Computed values

Task: estimate the r2SCAN result for Mn at the Σ9 symmetric tilt grain boundary with [1-10] tilt axis and (221) habit plane in fcc Cu (one solute per 0.77 nm² of boundary area) (remark: this method missed its lab check).
Answer: segregation energy from a substitutional site in bulk Cu (negative if bound) (most stable site) -0.11 eV

Task: estimate the rev-vdW-DF2 result for Sn at the coincidence interface of Cu(111) with two sheets of graphene (one solute atom per 0.66 nm², matched at 12:13 surface cells, rotated by 16.1°, graphene strained by -1.5% and -1.5%) (remark: not checked against measurements; an idealized interface, with no sites tried inside the graphene).
Answer: segregation energy from a substitutional site in bulk Cu (negative if bound) (most stable site) -1.08 eV

Task: estimate the r²SCAN+rVV10 result for interfacial Al in a coherent heterostructure of Cu(111) and two h-BN layers (1 solute per 0.66 nm², 1:1 surface unit cell match, twist angle 0°, BN strain 0.7% and 0.7%) (remark: not checked against measurements; an idealized interface, with no sites tried inside the BN).
Answer: segregation energy from a substitutional site in bulk Cu (negative if bound) (most stable site) -0.09 eV

Task: estimate the r2SCAN result for interfacial Ru in the Cu(111)/N-TiN(111) coincidence interface (N-terminated TiN) (substituting at the Cu site of greatest compression, areal density one solute per 0.66 nm², 4:3 cell matching, rotation angle 30°, TiN in-plane strains of -2.4% and -2.4%) (remark: not checked against measurements; an idealized interface, with no sites tried inside the TiN; the two sides sheared, so it depends on the coverage).
Answer: segregation energy from a substitutional site in bulk Cu (negative if bound) 0.69 eV

Q: What does r2SCAN give for Si at the coincidence interface of Cu(111) with Si-terminated 3C-SiC(111) (substituting on the most open Cu site, one solute atom per 0.72 nm², matched at 13:9 surface cells, rotated by 13.9°, SiC strained by -1.4% and -1.4%) (remark: not checked against measurements; an idealized interface, with no sites tried inside the SiC)?
A: The segregation energy from a substitutional site in bulk Cu (negative if bound) is 0.23 eV.

Q: What does RPBE give for Ge at the Cu/β-Si₃N₄ coincidence phase boundary, (111) plane of Cu against (0001) plane of β-Si₃N₄ (1 solute per 0.50 nm², 9:1 surface unit cell match, twist angle 0°, Si₃N₄ strain -0.3% and -0.3%) (remark: not checked against measurements; an idealized interface, with no sites tried inside the Si3N4)?
A: The segregation energy from a substitutional site in bulk Cu (negative if bound) (most stable site) is -0.29 eV.

Q: What does r2SCAN give for P segregant at the N-terminated Cu(111)/WC-type TaN(0001) coincidence interface (solute at an Cu site, 2.9 Å from the interface plane, 0.66 nm² of interface per solute atom, matching 4:3 surface unit cells, rotated 30°, TaN at -0.6% and -0.6% strain) (remark: not checked against measurements; an idealized interface, with no sites tried inside the TaN)?
A: The segregation energy from a substitutional site in bulk Cu (negative if bound) is 0.03 eV.

Task: estimate the RPBE result for tin at the coincidence-lattice interface between Cu(111) and the Al-terminated (0001) face of wurtzite-structure AlN (1 solute per 0.72 nm², 13:9 surface unit cell match, twist angle 13.9°, AlN strain -2.2% and -2.2%) (remark: not checked against measurements; an idealized interface, with no sites tried inside the AlN).
Answer: segregation energy from a substitutional site in bulk Cu (negative if bound) (most stable site) -0.36 eV

Q: What does r2SCAN give for Cl at the coincidence-type interphase boundary between (111)-oriented Cu and (0001)-oriented, Ta-terminated trigonal Ta₂N (solute at an Cu site, 3.2 Å from the interface plane, 0.72 nm² of interface per solute atom, matching 13:9 surface unit cells, rotated 13.9°, Ta₂N at -1.2% and -1.2% strain) (remark: not checked against measurements; an idealized interface, with no sites tried inside the Ta2N)?
A: The segregation energy from a substitutional site in bulk Cu (negative if bound) is -0.30 eV.

Q: What does r2SCAN give for Cl segregant at the Al-terminated Cu(111)/α-Al₂O₃(0001) coincidence interface (substituting at the Cu site of greatest compression, areal density one solute per 0.72 nm², 13:4 cell matching, rotation angle 13.9°, Al₂O₃ in-plane strains of -4.2% and -4.2%) (remark: not checked against measurements; an idealized interface, with no sites tried inside the Al2O3; the cell's two interfaces act on each other across the thin layer; the solute relaxes over 1 Å off that site)?
A: The segregation energy from a substitutional site in bulk Cu (negative if bound) is -1.25 eV.

Task: estimate the PBEsol result for S at the coincidence interface of Cu(111) with bcc Ta(110) (one impurity atom per 0.78 nm², near-coincidence match of 14:10 surface cells, in-plane rotation 10.2°, misfit accommodated by straining the tantalum 3.1% and -2.7%) (remark: not checked against measurements; an idealized interface, with no sites tried inside the Ta).
Answer: segregation energy from a substitutional site in bulk Cu (negative if bound) (most stable site) -1.49 eV

Task: estimate the PBEsol result for Sn impurity at the coincidence interface of (111)-oriented Cu and (0001)-oriented Ti (one impurity atom per 0.66 nm², near-coincidence match of 4:3 surface cells, in-plane rotation 30°, misfit accommodated by straining the titanium -0.6% and -0.6%) (remark: not checked against measurements; an idealized interface, with no sites tried inside the Ti).
Answer: segregation energy from a substitutional site in bulk Cu (negative if bound) (most stable site) -0.27 eV